Al(CH2CHCH2)(C2H5)* → Al(C2H5)* + CH2CHCH2* on Al/Rh-terminated RhAl(110)
functional: RPBE//rev-vdW-DF2
remark: this method puts whole depositions too far uphill; a bond is so stretched that an adsorbate may be little more than its pieces
reaction energy with each species adsorbed separately: -0.46 eV

amorphous Si3N4 with 4.3 NH2 and 4.3 NH per nm², reaction N-H* + Mo(NtBu)2(NMe2)2 → N-Mo(NtBu)(NHtBu)(NMe2)2* (Mo(NtBu)2(NMe2)2 = bis(tert-butylimido)bis(dimethylamido)molybdenum), 2.33 nm² cell
functional: ωB97M-V//r2SCAN+rVV10
remark: not checked against measurements; its edge-sharing tetrahedra may be unusually reactive; one patch of a glass that a learned potential made; the slab has a lower form
adsorbed-product state energy with respect to the isolated reactants: -0.72 eV